Computed values

monoclinic CrTi2HfC2N2 (Cm, no. 8) (Cm order with 42% unlike pairs) was studied in PET-OMat-S (machine-learned potential), where its energy relative to the Cm order with 29% unlike pairs equals -12.65 meV/atom.